clinohedrite (CaZnSiO$_{4}$·H$_{2}$O)
functional: PBE0
formation energy: -2.21 eV/atom

MoN2 (space group P-6m2)
functional: r2SCANh
formation energy: -0.38 eV/atom